Crystal; Space group; Theory; Result
B2 ScAl; Pm-3m; DFT-PBE; "DOS near EF (about ±0.2 eV) 0.425 states/eV per atom; average vF 4.542 10⁵ m/s"
Ag2NiSn; Pm; MACE-MPA-0 (machine-learned potential); bulk modulus 79 GPa